Simulation summary

Task: estimate the r2SCAN+rVV10 result for CF4 on the siloxane-terminated α-quartz SiO2(0001) surface (molecular adsorption, coverage 0.70 nm⁻²).
Answer: shortest nonbonded distance from adsorbate F to surface O 3.04 Å and largest change in C-F bond length on adsorption 0.000 Å